Simulation summary

Task: estimate the DFT-PBEsol result for Ru<sub>2</sub>Ti<sub>3</sub>Tl<sub>3</sub> (space group P-62m, hexagonal).
Answer: formation energy -0.1 eV per atom

Task: estimate the DFT-PBEsol result for YNiAl4Si2 (space group R-3m).
Answer: density of states within about 0.2 eV of the Fermi level 0.246 states/eV per atom, shear modulus (Hill average) 58.20 GPa, Young's modulus (Hill average) 145.2 GPa, elastic constant C11 179.7 GPa, elastic constant C12 65.26 GPa and elastic constant C13 52.65 GPa